Calculated properties

## In2GaAlP4 in Cm
GW (G0W0 from PBE) results
calculated smallest direct gap: 1.954 eV

## defect chalcopyrite HgAl2Se4, ε_biax = +3% in the (110) plane, all other strains zero
PBEsol results
remark: doubtful
mean electronic relative permittivity: 7.281
long-wavelength refractive index (mean over directions): 2.698